{"formula": "Zr4CN3", "sg": "Pm-3m, no. 221", "xc": "r²SCAN", "modulus of rigidity [GPa]": 172, "Young's modulus (Y) [GPa]": 421}
{"formula": "LiBeSb", "sg": "R3m, no. 160", "xc": "r2SCAN+rVV10", "modulus of rigidity [GPa]": 55, "Young's modulus (Y) [GPa]": 125}